Compound, Space group, Functional, Energy of formation [eV/atom]
Ba2CuO2ClBr, I4mm, GAM, -1.79